Computed values

Formula; Symmetry; Functional; Result
RuTa3Se8; Imm2; r²SCAN+rVV10; "⟨V_Bader⟩(Ru) 15.4 Å³; ⟨V_Bader⟩(Ta) 13.7 Å³; ⟨V_Bader⟩(Se) 25.4 Å³"
rhombohedral Li₄Sc₃InS₈; R-3m; r2SCAN; "⟨V_Bader⟩(Li) 3.8 Å³; ⟨V_Bader⟩(Sc) 10.0 Å³; ⟨V_Bader⟩(In) 14.4 Å³; ⟨V_Bader⟩(S) 28.9 Å³"
monoclinic Li₄Co₃Fe(PO₄)₄; Pm; r²SCAN+U; "⟨V_Bader⟩(Li) 3.1 Å³; ⟨V_Bader⟩(Co) 9.7 Å³; ⟨V_Bader⟩(Fe) 9.9 Å³; ⟨V_Bader⟩(P) 2.8 Å³; ⟨V_Bader⟩(O) 13.9 Å³"
BaLaMnSe4; Cmcm; r²SCAN+rVV10; "⟨V_Bader⟩(Ba) 26.1 Å³; ⟨V_Bader⟩(La) 23.7 Å³; ⟨V_Bader⟩(Mn) 10.3 Å³; ⟨V_Bader⟩(Se) 31.8 Å³"